We ran DFT-HSE06 on the Fe–Al complex (Feᵢ–Al(Si)) in elemental silicon (charge +1, spin 2, about Cs symmetry, nucleus: Si with 4 Si at 2.36 to 2.41 Å and 1 Fe at 2.73 Å, 2.73 Å from the atom with the most spin) (remark: the isotropic part lacks core polarization) and found that its A_iso(²⁹Si) is -6.05 MHz and its axial component b of the ²⁹Si hyperfine tensor (A∥ = a + 2b) is -1.32 MHz.